Calculated properties

1. thermal ALD of Ru on the Ru(0001) surface from bis(cyclopentadienyl)ruthenium and O2, doses: 10 Pa for 2 s then 100 Pa for 10 s, with 5 s purges: a mean-field microkinetic model on rev-vdW-DF2 (worse than guessing on published processes) (remark: this model missed its lab check; the model has no sink for the precursor's carbon, so any that stays limits growth; self-limited growth) net growth per cycle (GPC) of Ru at 400 °C 2.2 atoms/nm²